r2SCAN+rVV10 run on Si44N62H26 model of a-SiN:H with 20% hydrogen content, reaction Si-H + H2S → Si-SH + H2 of one molecule with one Si-H bond, at one 1.47 Å bond picked for a low transition state, with the attacked Si bonded to 1 H and 3 N, and the leaving H to 1 Si, before the molecule comes (remark: the glass is a bond-switching model) finished: Bader atomic charge Q of the attacked silicon centre = 2.96 e, Bader charge q(H) of the leaving atom = -0.66 e